{"compound": "Ti(OH)3–OTi(OH)3 + H2O (aqueous Ti–O cleavage, TiO2 cluster model)", "system": "extra explicit H2O: 4, medium: pure water, reaction: hydrolysis", "method": "LC-ωPBE-D3(BJ)/SMD//B3LYP-D4", "remark": "this method missed its lab check; includes the metal's uptake of water; the metal may hold too few waters; forms with a further bridge, which can be much lower, were left out", "Gibbs free energy of the reactant complex relative to the separated reactants at 25 °C [kJ/mol]": 7.6, "ΔG‡ (Ti–O cleavage, 25 °C, vs. separated reactants) [kJ/mol]": 38.2, "G(product complex) − G(separated reactants) at 25 °C [kJ/mol]": 36.2}